Formula & Symmetry & Case & Theory & Result \\
\hline
Ag$_2$MgGeSe$_4$ & P$\bar{4}$2m & neutral Ge vacancy, Ge-rich growth conditions & r²SCAN+rVV10 & formation energy E$_f$ 3.30 eV \\
Ba$_3$HfO$_5$ & I$\bar{4}$2m & - & DFT-r2SCAN & average volume per atom 18.6 Å^3/atom \\